{"formula": "Rh₂PdSb", "sg": "I4/mmm, No. 139", "case": "neutral Rh vacancy (V_Rh), vs. pure elements, 32 atoms/cell", "xc": "PET-OMat-S (machine-learned potential)", "formation enthalpy [eV]": 0.17}
{"formula": "Ga3Al4P2As5", "sg": "R3m", "case": "neutral Al-on-Ga antisite (site 1 of 3), 56-atom cell, from the pure elements", "xc": "r2SCAN+SOC", "remark": "doubtful: it includes the strain energy of another functional's geometry", "formation enthalpy [eV]": -0.36}